transition-state theory on r2SCAN+rVV10 predicts that the reaction Ru(EtCp)2 → Ru(EtCp)* + EtCp* (Ru(EtCp)2 = bis(ethylcyclopentadienyl)ruthenium) on hydroxylated monoclinic HfO2(-111) surface with 2.3 terminal and 2.3 bridging OH groups per nm² (1.31 nm² periodic slab, gas held at 10 Pa) (remark: this method missed its lab check on sticking probabilities; the product can fall back, so it assumes a further step that takes 1 s; with estimated vibrations) has a log10 of the net rate per site in s⁻¹ at 150 °C, ignoring competing reactions of -21.2, a log10 of the net rate per site in s⁻¹ at 250 °C, ignoring competing reactions of -19.9, a log10 of the net rate per site in s⁻¹ at 350 °C, ignoring competing reactions of -19.0 and a log10 of the net rate per site in s⁻¹ at 450 °C, ignoring competing reactions of -18.3.
transition-state theory on ωB97M-V//r2SCAN+rVV10 gives the reaction Si-H* + RuO4 → Si-(RuO4·H)* on Si-H-terminated α-cristobalite SiO2(101) (4.9 groups/nm²) (1.63 nm² periodic slab, gas held at 10 Pa) (remark: r2SCAN+rVV10 missed its lab check on sticking probabilities; a lower, reacted state exists) an Arrhenius activation energy at 250 °C, relative to the adsorbed state of 0.51 eV, a log10 of the rate constant from the adsorbed state in s⁻¹ at 250 °C of 7.0, a log10 of the reverse rate constant in s⁻¹ at 250 °C of -31.7 and a decadic logarithm of the reaction probability per incident molecule at 250 °C of -5.9.
optB88-vdW//r2SCAN+rVV10 gives an inhibitor layer of (dimethylamino)trimethylsilane (bound by SiMe3(NMe2) → SiC5H14N* + ½ H2) on clean Ru(10-10) surface (0.92 nm² periodic slab model) (remark: r2SCAN+rVV10 missed its lab check on layers' densities and losses; its electronic state is in doubt) a θ_sat, until sites run out or further molecules gain over 1.3 eV less than the first of 2.2 molecules per nm².
transition-state theory on rev-vdW-DF2//r2SCAN+rVV10 gives the reaction [C2H5S]* + Ru(EtCp)2 → EtCp* + [C2H5S]Ru(EtCp) (Ru(EtCp)2 = bis(ethylcyclopentadienyl)ruthenium) at a full inhibitor layer of diethyl disulfide (bound by Et2S2 → 2 C2H5S*; 2.8 per nm²), less one molecule per cell, on bare TiN(100) (1.78 nm² cell, gas at 10 Pa) (remark: not checked against measurements; from a constrained structure, not a true saddle; the constraint may raise the top; with estimated vibrations) a log10 of the net rate per site in s⁻¹ at 150 °C, ignoring competing reactions of -24.2, a log10 of the net rate per site in s⁻¹ at 250 °C, ignoring competing reactions of -19.7 and a log10 of the net rate per site in s⁻¹ at 350 °C, ignoring competing reactions of -16.7.
transition-state theory on r2SCAN+rVV10 predicts that (diisopropylamino)silane adsorbed on a full inhibitor layer of aniline (bound by aniline → C6H6N* + ½ H2; 2.7 per nm²), less one molecule per cell, on bare W(110) (1.48 nm² cell) (remark: not checked against measurements; with estimated vibrations) has an activation energy for molecular desorption from the Arrhenius equation at 250 °C of 3.87 eV, a log10(ν_des / s⁻¹) for desorption of the intact molecule at 250 °C of 18.7, a lg(k_des/s⁻¹), molecular desorption, T = 150 °C of -27.4, a lg(k_des/s⁻¹), molecular desorption, T = 250 °C of -18.5 and a lg(k_des/s⁻¹), molecular desorption, T = 350 °C of -12.6.
transition-state theory on r2SCAN+rVV10 gives H2 adsorbed on Cu2O(100) with 5.6 bridging OH per nm² (a model of copper's native oxide), carrying the product of O-H* + MoO2Br2 → O-MoO2Br* + HBr (1.43 nm² cell, gas at 10 Pa) (remark: not checked against measurements) a log₁₀ of the equilibrium fractional surface coverage of the undissociated molecule at 250 °C, reactions excluded of -7.0.
optB88-vdW//r2SCAN+rVV10 gives the reaction HfCl4 → HfCl3* + Cl* at a full inhibitor layer of butylsilane (bound by SiH3(nBu) → SiC4H11* + ½ H2; 6.1 per nm²) on clean Cu(111) surface (1.48 nm² periodic slab model) (remark: not checked against measurements; a surface atom is drawn up, over an unknown barrier; from a constrained structure, not a true saddle) a saddle-point energy relative to the isolated reactants of 4.36 eV, a barrier height measured from the adsorbed state of 4.80 eV and a shift of the transition-state energy by the inhibitor, inhibited less uninhibited surface, each at its best site of 5.06 eV.
transition-state theory on HSE06-D3(BJ)//r2SCAN+rVV10 gives the reaction [C8H17O3P]H* + Ru(EtCp)2 → [C8H17O3P]Ru(EtCp)* + EtCpH (Ru(EtCp)2 = bis(ethylcyclopentadienyl)ruthenium) at a full inhibitor layer of octylphosphonic acid (bound by OctPO3H2 + NH2* → PC8H18O3* + NH3; 4.3 per nm²) on amorphous Si3N4 surface with 4.3 NH2 nm⁻² and 4.3 NH nm⁻² (1.16 nm² periodic slab, gas held at 10 Pa) (remark: not checked against measurements; from a constrained structure, not a true saddle; its edge-sharing tetrahedra may be unusually reactive; one patch of a glass that a learned potential made; the slab has a lower form; with estimated vibrations) an Arrhenius activation energy at 250 °C, relative to the adsorbed state of 7.95 eV, a log10 of the rate constant from the adsorbed state in s⁻¹ at 250 °C of -63.6 and a decadic logarithm of the reaction probability per incident molecule at 250 °C of -77.1.
transition-state theory on r2SCAN+rVV10 gives the reaction [C5H7O2]* + Ru(tmm)(CO)3 → [C5H7O2]Ru(tmm)(CO)2* + CO (Ru(tmm)(CO)3 = tricarbonyl(trimethylenemethane)ruthenium) at a full inhibitor layer of acetylacetone (enol) (bound by Hacac + OH* → C5H7O2* + H2O; 2.5 per nm²), less one molecule per cell, on non-crystalline RuO2 skin on Ru(0001) carrying 3.8 OH groups per nm² (native oxide of ruthenium, modelled) (1.57 nm² periodic slab, gas held at 10 Pa) (remark: not checked against measurements; a structure isn't fully relaxed; an upper limit; from a constrained structure, not a true saddle; one patch of a glass that a learned potential made; the final products' energy is unknown; the true top may be higher; with estimated vibrations) a log10 of the net rate per site in s⁻¹ at 150 °C, ignoring competing reactions of -26.1, a log10 of the net rate per site in s⁻¹ at 250 °C, ignoring competing reactions of -21.4 and a log10 of the net rate per site in s⁻¹ at 350 °C, ignoring competing reactions of -18.1.
HSE06-D3(BJ)//r2SCAN+rVV10 predicts that the reaction Ru(PhEt)(Et-chd·H)* + H2 → RuH(PhEt)* + Et-chd·H2 on hydroxylated monoclinic ZrO2(-111), with 4.5 bridging OH per nm², carrying the product of O-H* + Ru(PhEt)(Et-chd) → O-Ru(PhEt)(Et-chd·H)* (1.33 nm² cell) (remark: not checked against measurements; a lower path may exist; its electronic state is in doubt; the saddle may be that of another motion) has a barrier height measured from the adsorbed state of 1.45 eV and a saddle-point energy relative to the isolated reactants of 1.22 eV.
transition-state theory on rev-vdW-DF2//r2SCAN+rVV10 gives the reaction O-H* + Ru(EtCp)(dmpd) → O-Ru(dmpd)* + EtCpH (Ru(EtCp)(dmpd) = (2,4-dimethylpentadienyl)(ethylcyclopentadienyl)ruthenium) on amorphous Ta2O5 film surface with an areal OH density of 4.7/nm² (1.27 nm² periodic slab, gas held at 10 Pa) (remark: this method missed its lab check on sticking probabilities; one patch of a glass that a learned potential made; the product can fall back, so it assumes a further step that takes 1 s; the saddle may be that of another motion; the slab has a lower form) a log10 of the net rate per site in s⁻¹ at 150 °C, ignoring competing reactions of -9.3, a log10 of the net rate per site in s⁻¹ at 250 °C, ignoring competing reactions of -9.6, a log10 of the net rate per site in s⁻¹ at 350 °C, ignoring competing reactions of -7.6 and a log10 of the net rate per site in s⁻¹ at 450 °C, ignoring competing reactions of -6.1.
HSE06-D3(BJ)//r2SCAN+rVV10 predicts that the reaction Ru(tmm)(CO)3 → Ru(tmm)(CO)2* + CO (Ru(tmm)(CO)3 = tricarbonyl(trimethylenemethane)ruthenium) at a full inhibitor layer of aniline (bound by aniline → aniline*; 0.9 per nm²) on amorphous Al2O3 bearing 7.2 fluorine atoms per square nanometer (1.11 nm² periodic slab model) (remark: not checked against measurements; an unconfirmed saddle; one patch of a glass that a learned potential made; the slab has a lower form) has a saddle-point energy relative to the isolated reactants of 1.13 eV, a barrier height measured from the adsorbed state of 1.86 eV and a shift of the transition-state energy by the inhibitor, inhibited less uninhibited surface, each at its best site of 0.52 eV.
HSE06-D3(BJ)//r2SCAN+rVV10 gives the reaction Si-H* + RuCp2 → Si-Ru(C5H5)* + CpH (with further changes of bonds; RuCp2 = bis(cyclopentadienyl)ruthenium) on Si(100)-2×1 fully covered by H–Si–Si–OH dimers with the same orientation along the row (1.18 nm² periodic slab model) (remark: not checked against measurements; other bonds change too) an overall reaction energy, separated reactants to separated products of 0.67 eV.
transition-state theory on HSE06-D3(BJ)//r2SCAN+rVV10 predicts that the reaction O-H* + HfCl4 → O-HfCl3* + HCl at a full inhibitor layer of ethanol (bound by EtOH + OH* → C2H5O* + H2O; 3.4 per nm²), less one molecule per cell, on amorphous MoO3 with 4.1 OH per nm² (a model of molybdenum's native oxide) (1.46 nm² cell, gas at 10 Pa) (remark: not checked against measurements; from a constrained structure, not a true saddle; one patch of a glass that a learned potential made; the products lie above the transition state; with estimated vibrations) has a log10 of the rate constant from the adsorbed state in s⁻¹ at 250 °C of 4.9.